1. hexagonal GaHf3Sb2Zr3 (#189): PBEsol B_0 127 GPa